formula	symmetry	theory	calculated band gap Eg [eV]
triclinic Sn3TiCu8S12	P1	B3LYP	1.43
tetragonal ordered Mg0.2Cd0.8Te	I-4	HSE	1.86